Computed values

With DFT-r2SCAN, we obtain for BiCu2S3 (Fdd2) an elastic tensor component C44 of 13.8 GPa, an elastic tensor component C55 of 17.5 GPa and an elastic tensor component C66 of 10.4 GPa.
With r2SCAN+U, we obtain for SnMnLaCaO6 (P1) an elastic tensor component C45 of 1.0 GPa, an elastic tensor component C46 of -2.4 GPa and an elastic tensor component C56 of 2.2 GPa.
Calculations on Os4Al13 (C2/m) with DFT-r2SCAN yield an elastic tensor component C11 of 297 GPa, an elastic tensor component C12 of 112 GPa, an elastic tensor component C13 of 67.6 GPa, an elastic tensor component C22 of 314 GPa, an elastic tensor component C23 of 89.8 GPa and an elastic tensor component C33 of 297 GPa.
Calculations on intermetallic Ca4PdPt3 (P4/mmm) with DFT-r2SCAN yield an elastic tensor component C11 of 117 GPa, an elastic tensor component C12 of 44.9 GPa, an elastic tensor component C13 of 63.0 GPa, an elastic tensor component C33 of 97.9 GPa, an elastic tensor component C44 of 35.8 GPa and an elastic tensor component C66 of 18.4 GPa.
Calculations on intermetallic Ba8AgAu5 (I-4) with DFT-r2SCAN yield an elastic tensor component C16 of 0.0 GPa.
Calculations on MnWO4 (P2/c) with r2SCAN+U yield an elastic tensor component C11 of 207 GPa, an elastic tensor component C12 of 97.6 GPa, an elastic tensor component C13 of 110 GPa, an elastic tensor component C22 of 188 GPa, an elastic tensor component C23 of 95.5 GPa and an elastic tensor component C33 of 271 GPa.
Calculations on gold hafnium telluride (Au2HfTe3) (C2/m) with r2SCAN+rVV10 yield an elastic tensor component C46 of 1.1 GPa.
Calculations on magnesium beryllium tin arsenide (MgBeSn2As4) (I-4) with r2SCAN+rVV10 yield an elastic tensor component C16 of -1.0 GPa.
With DFT-r2SCAN, we obtain for Y6As2P3Se (C2/m) an elastic tensor component C11 of 196 GPa, an elastic tensor component C12 of 30.7 GPa, an elastic tensor component C13 of 34.7 GPa, an elastic tensor component C22 of 166 GPa, an elastic tensor component C23 of 66.2 GPa and an elastic tensor component C33 of 160 GPa.
With r2SCAN+rVV10, we obtain for C11H14ClN3O2S (P-1) an elastic tensor component C45 of 1.2 GPa, an elastic tensor component C46 of 0.1 GPa and an elastic tensor component C56 of -1.1 GPa.
With DFT-r2SCAN, we obtain for FeSeS (P213) an elastic tensor component C11 of 351 GPa, an elastic tensor component C12 of 31.6 GPa and an elastic tensor component C44 of 104 GPa.
Calculations on intermetallic ScCu5Sn2 (P4/mmm) with DFT-r2SCAN yield an elastic tensor component C11 of 186 GPa, an elastic tensor component C12 of 52.3 GPa, an elastic tensor component C13 of 102 GPa, an elastic tensor component C33 of 130 GPa, an elastic tensor component C44 of 55.2 GPa and an elastic tensor component C66 of 17.7 GPa.
With DFT-r2SCAN, we obtain for calcium rhodium palladium germanide (Ca2RhPd3Ge4) (P-4m2) an elastic tensor component C11 of 142 GPa, an elastic tensor component C12 of 75.0 GPa, an elastic tensor component C13 of 94.7 GPa, an elastic tensor component C33 of 165 GPa, an elastic tensor component C44 of 42.8 GPa and an elastic tensor component C66 of 40.8 GPa.
Calculations on intermetallic VMnCoPt (Pmmm) with DFT-r2SCAN yield an elastic tensor component C44 of 142 GPa, an elastic tensor component C55 of 134 GPa and an elastic tensor component C66 of 120 GPa.
Calculations on Ag9Ge2O11N (P1) with DFT-r2SCAN yield an elastic tensor component C24 of 10.9 GPa, an elastic tensor component C25 of -1.0 GPa, an elastic tensor component C26 of -9.7 GPa, an elastic tensor component C34 of 16.3 GPa, an elastic tensor component C35 of 0.0 GPa and an elastic tensor component C36 of -14.7 GPa.
Calculations on Mg2Ni7 (C2/m) with DFT-r2SCAN yield an elastic tensor component C46 of 17.4 GPa.